crystal, space group, case, theory, theoretical bandgap energy [eV], experiment
Sr2TiSnO6, "P4/mmm, No. 123", -, DFT-HSE06, 4.22, -
Pt2GeSi, "P21/m, No. 11", -0.5% biaxial strain in the (001) plane, DFT-PBEsol, 0.00, -
LaAsTe, "Pnma, No. 62", +1.2% biaxial strain in the (001) plane, DFT-r2SCAN, 0.19, -
h-boron nitride, "P63/mmc, No. 194", +1% biaxial strain in the (0001) plane, DFT (LDA), 3.29, "unstrained BN (hexagonal (α-BN), P63/mmc): band gap 6.0 eV (approximate)"
wurtzite GaN, P63mc, +2% uniaxial strain along [1-100], PBE0@PBE, 3.73, "unstrained GaN (wurtzite, P63mc): band gap 3.4 eV (at Γ)"
SnGe3Se4, "Pm, No. 6", +1.12% shear strain between [010] and [001], HSE06@PBE, 1.07, -
SnGeSe2, "Pm, No. 6", +3.6% shear strain between [001] and [010], DFT-PBEsol, 0.00, -
ScGaP2, "P3m1, No. 156", at 6 GPa, GW (G₀W₀@PBE), 1.97, -